Simulation summary

DFT-r2SCAN gives a (010) slab of orthorhombic BaUSi2O8 (Cmcm) (outermost layer O, subsurface Ba) an E_surf of 0.34 J m⁻².
r2SCAN with HSE06 band edges predicts that a Ga-on-S antisite in orthorhombic Y3GaS6 (Cmc2_1) (4a site, fractional coordinates 0, 0.46, 0.77, growth limit where the defect forms most readily) (remark: further charges may be stable) has a formation energy (E_F = E_g/2) of 3.55 eV.